Calculated properties

With HSE06 on r2SCAN geometries, we obtain for an O atom (bonded to 3 Ga at 1.85 to 1.94 Å) in amorphous In-Ga-Zn oxide (In:Ga:Zn = 2:3:1) (defect-free, quenched sample 8) (remark: such values missed their lab check; a learned potential made the glass) a quadrupole coupling C_Q of ¹⁷O of 4.24 MHz. With r2SCAN+rVV10, we obtain for a single Bi adatom on Au(100) a distance to the nearest Au atom (at the easiest hop's saddle) of 2.63 Å, a height above the clean surface's outermost atom (at the easiest hop's saddle) of 2.02 Å, a Bader charge (at the easiest hop's saddle) of 0.54 e and a magnitude of its Hirshfeld spin moment (at the easiest hop's saddle) of 0.00 μB. With rev-vdW-DF2, we obtain for S adsorbed on Ta(110) (most favorable site, 1.6 S atoms nm⁻²) a vibrational frequency of S in the fixed host (lowest of three modes) of 101 cm⁻¹, a vibrational frequency of S in the fixed host (middle of three modes) of 266 cm⁻¹ and a vibrational frequency of S in the fixed host (highest of three modes) of 315 cm⁻¹. Calculations on gold replacing zirconium in m-zirconium(IV) oxide (N↑ − N↓ equivalent to 1 μB at q = -2 and 0 μB at q = -3, higher-lying local minimum at q = -2) with DD-r2SCAN (remark: it has rearranged away from the named sites; one vibration describes it poorly; such values missed their lab check) yield a Huang Rhys factor (charge -2, from the geometry of charge -3) of 94, an effective phonon energy (charge -2, along the -2/-3 configuration coordinate) of 16 meV, a Huang Rhys factor (charge -3, from the geometry of charge -2) of 85 and an effective phonon energy (charge -3, along the -2/-3 configuration coordinate) of 18 meV. Calculations on an ordered monolayer of the alcohol C4H10O (R-OH → RO* + ½ H2, R = butyl) on pristine (100) face of TiN with r2SCAN+rVV10 on rev-vdW-DF2 geometries (remark: not checked against measurements; a small difference, which magnifies errors) yield a reaction energy per added molecule (on going from 3.20 to 3.74 per nm², negative if favourable) of -1.5 eV and a reaction energy per added molecule (on going from 3.74 to 4.48 per nm², negative if favourable) of -1.6 eV. Calculations on a vacancy on the silicon sublattice next to fluorine replacing oxygen in zircon-type ZrSiO4 (charge 0, spin 1/2, about Cs symmetry, nucleus: Si with 4 O at 1.62 to 1.64 Å, 3.38 Å from the atom with the most spin) with r2SCAN on HSE06 geometries (remark: the isotropic part lacks core polarization) yield an isotropic ²⁹Si hyperfine coupling a of 0.26 MHz and an axial ²⁹Si hyperfine coupling b (A∥ = a + 2b) of -0.38 MHz. Calculations on the transition state in the aqueous cleavage of the Si-Si bond of Si(SiH3)F2-SiH3 (a cluster model of silicon) by water (1 further explicit water, in pure water, direct path with no adduct; at this point: Si-O forms, Si-Si breaks and H transfer) with B3LYP-D4/C-PCM yield a Si-Si distance (bond to the leaving group) of 3.369 Å, a magnitude of the imaginary frequency of 109 cm-1, a Si-O distance (forming bond) of 1.663 Å and an angle between the forming bond and the bond to the leaving group of 72 degrees. With HSE06 on r2SCAN geometries, we obtain for an O atom (bonded to 4 Zn; 2.78 Å from the defect) at an O vacancy holding one H (charge -1; as H on metal; the missing O was bonded to 1 Ga and 3 Zn; nearest metals Ga at 1.6 Å, Zn at 1.7 Å, Zn at 2.1 Å, Zn at 2.2 Å and Zn at 3.0 Å) in amorphous ternary oxide containing gallium and zinc in a mole ratio of 1 to 5 (remark: such values missed their lab check; a learned potential made the glass; it may ionize in a larger cell; metals trap two of the electrons, and in HSE06 such forms are almost never as stable as charge +1) a quadrupole coupling C_Q of ¹⁷O of -1.86 MHz.